First-principles data

DFT (LDA) predicts that wurtzite ZnO with Mg on 66.7% of the cation sites ((0001) film at -2% biaxial strain, one quasi-random Mg32Zn16O48 cell, single domain) (remark: not checked against measurements) has an elastic tensor component C11 of 216 GPa, an elastic tensor component C12 of 128 GPa, an elastic tensor component C13 of 110 GPa, an elastic tensor component C33 of 219 GPa and an elastic tensor component C44 of 42 GPa.